crystal; symmetry; system; method; remark; result; expt.
Ge2Ta2O9; C2/c; -; r²SCAN; -; E_form -2.46 eV atom⁻¹; -
Ag1 Al8 O48 Y23; P1; -; HSE06; -; calculated band-gap energy (incl. SOC) 2.15 eV; -
(100) lithium nitrate surface; P4₃32; -; r²SCAN+rVV10; -; surface energy γ 0.24 J/m^2; -
BiMo2O7F; P-1; -; r²SCAN+rVV10; -; "shear modulus of elasticity 37 GPa; Young's modulus E 90 GPa"; -
(01-12) Pt1 Sn4 surface; P3₁21; -; r²SCAN; -; surface energy γ 0.48 J/m^2; -
Bi1 In1 O6 W1; Pca2₁; -; r²SCAN+rVV10; -; volume per atom 12.8 Å³ per atom; -
Ni4 O11 Re2; P321; -; r²SCAN+U+rVV10; -; "mass density 5.98 g/cm³; energy relative to competing phases 108 meV per atom"; -
Ca2 N3 U1; C2/m; -; r²SCAN; -; E_form -1.58 eV atom⁻¹; -
bismuth trisulfide; Pnma; -; HSE06+D3; -; calculated energy band gap 1.86 eV; band gap 1.3 eV (298 K)
Ir3 Si5; P2₁/c; -; r²SCAN; -; K_0 203 GPa; -
Fe2 Mg1 O3; C2/c; gap: HSE06, wavelength: 589, thickness: 500; r²SCAN+U with independent particles and HSE06's gap, at long wavelengths; -; "independent-particle refractive index in the long-wavelength limit 2.04; Δn(ω→0) in the IPA 0.036"; Fe2 Mg1 O3 (phase not stated): refractive index 2.12 (at 589 nm)
Mg15PtO16; P42/mmc; (201) surface; r²SCAN; perhaps lowered by a distortion; surface energy γ 0.14 J/m^2; -